Calculated properties

largely disordered CdTi/a-ZrO$_{2}$ interface, interfacial oxygen 7 nm⁻² by r²SCAN (remark: a learned potential made the glass; this method failed its lab check) → effective workfunction Φ$_{eff}$ 3.687 eV
Ru/a-ZrO$_{2}$ interface by r²SCAN (remark: a learned potential made the glass; this method failed a lab check: effective work function on HfO₂) → effective workfunction Φ$_{eff}$ 4.411 eV
crystalline Mo$_{3}$Cu/a-ZrO$_{2}$ interface, interfacial oxygen 4.5 nm⁻² by r²SCAN (remark: a learned potential made the glass; this method failed its lab check) → effective workfunction Φ$_{eff}$ 4.180 eV
Pd$_{3}$Hf/a-HfO$_{2}$ interface by r²SCAN (remark: a learned potential made the glass; this method failed a lab check: effective work function on HfO₂) → effective workfunction Φ$_{eff}$ 4.145 eV
crystalline AgTa/a-Al$_{2}$O$_{3}$ interface, interfacial oxygen 4.5 nm⁻² by r²SCAN (remark: a learned potential made the glass; this method failed its lab check) → effective workfunction Φ$_{eff}$ 4.267 eV
largely disordered AlPb/a-Al$_{2}$O$_{3}$ interface, interfacial oxygen 4.5 nm⁻² by r²SCAN (remark: a learned potential made the glass; this method failed its lab check) → effective workfunction Φ$_{eff}$ 4.421 eV
crystalline Pt$_{3}$Au/a-Al$_{2}$O$_{3}$ interface, interfacial oxygen 2 nm⁻² by r²SCAN (remark: a learned potential made the glass; this method failed its lab check) → effective workfunction Φ$_{eff}$ 5.827 eV
crystalline Ti$_{3}$Tl/a-Al$_{2}$O$_{3}$ interface, interfacial oxygen 2 nm⁻² by r²SCAN (remark: a learned potential made the glass; this method failed its lab check) → effective workfunction Φ$_{eff}$ 3.596 eV
Pt$_{3}$Bi/a-ZrO$_{2}$ interface by r²SCAN (remark: a learned potential made the glass; this method failed a lab check: effective work function on HfO₂) → effective workfunction Φ$_{eff}$ 4.546 eV
crystalline HfZr/a-HfO$_{2}$ interface, interfacial oxygen 2 nm⁻² by r²SCAN (remark: a learned potential made the glass; this method failed its lab check) → effective workfunction Φ$_{eff}$ 3.510 eV
Hf$_{3}$W/a-SiO$_{2}$ interface by r²SCAN (remark: a learned potential made the glass) → effective workfunction Φ$_{eff}$ 3.657 eV, vacuum WF of the gate electrode with the dielectric removed 3.447 eV, W$_{sep}$ (unrelaxed) 3.700 J/m^2
crystalline HfTiC$_{2}$/a-HfO$_{2}$ interface, interfacial oxygen 2 nm⁻² by r²SCAN (remark: a learned potential made the glass; this method failed its lab check) → effective workfunction Φ$_{eff}$ 3.465 eV
largely disordered W$_{3}$Y/a-HfO$_{2}$ interface by r²SCAN (remark: a learned potential made the glass; this method failed its lab check) → effective workfunction Φ$_{eff}$ 3.651 eV
crystalline Mo3VC4 on amorphous Al2O3 by r²SCAN (remark: a learned potential made the glass; this method failed its lab check) → effective workfunction Φ$_{eff}$ 4.229 eV
crystalline Ti$_{3}$TaN$_{4}$/a-HfO$_{2}$ interface by r²SCAN (remark: a learned potential made the glass; this method failed its lab check) → effective workfunction Φ$_{eff}$ 3.642 eV
Cd/a-HfO$_{2}$ interface by r²SCAN (remark: a learned potential made the glass; this method failed a lab check: effective work function on HfO₂) → effective workfunction Φ$_{eff}$ 3.866 eV